[harmonic transition-state theory on r2SCAN+rVV10//rev-vdW-DF2] dissociation of adsorbed BC into adsorbed B and C on the (110) surface of molybdenum (remark: the same calculation in rev-vdW-DF2 missed its lab check on barriers): log10 of the forward rate constant in s⁻¹ (200 °C) = 0.4, log10 of the forward rate constant in s⁻¹ (300 °C) = 2.7, log10 of the forward rate constant in s⁻¹ (400 °C) = 4.3, log10 of the backward rate constant in s⁻¹ (300 °C, per site at unit coverages) = 5.4
[harmonic transition-state theory on RPBE//rev-vdW-DF2] the reaction cyclo[C(CC)CCHCHCHCH]* + O* → cyclo[C(CC)CCCHCHCH]* + OH* on Ru(10-15): log10 of the forward rate constant in s⁻¹ (200 °C, per site at unit coverages) = -5.8, log10 of the forward rate constant in s⁻¹ (300 °C, per site at unit coverages) = -2.4, log10 of the forward rate constant in s⁻¹ (400 °C, per site at unit coverages) = -0.1, log10 of the backward rate constant in s⁻¹ (300 °C, per site at unit coverages) = 0.1